First-principles data

compound, space group, case, theory, density of electronic states g(E) within roughly 0.4 eV on either side of the Fermi level [states/eV per atom]
SrAu2Zn2, I4/mmm, "Cd substituting for Zn, 25% Cd", LDA, 0.403